PBEsol with the dimer method gives knock-on displacement of Ga in GaP at a strain of −1% a barrier against return of 0.404 eV.
PBEsol with the dimer method gives knock-on displacement of Ge in SiC at a strain of −2% a barrier against return of 0.726 eV.